When wurtzite GaN co-doped with Ca (16.7% of cation sites) and Ti (16.7% of cation sites) (film orientation (0001), biaxial strain 0%, one Ga$_{32}$Ca$_{8}$Ti$_{8}$N$_{48}$ SQS, switching path: uniform, via layered hexagonal) is calculated with DFT-LDA (remark: the same calculation in r2SCAN+rVV10 missed its lab check; real films switch at far lower fields), the forward intrinsic coercive field (maximum-slope estimate from the switching path) is 28.4 MV/cm and the homogeneous-switching coercive field from the path's steepest slope, backward is 27.5 MV/cm.